Calculated properties

HLE17 gives MgAl2Se4 (space group R-3m) a me* of 0.24 m_e.

optPBE-vdW gives Ba2Sn3O8 (space group C2/m) a me* of 0.37 m_e.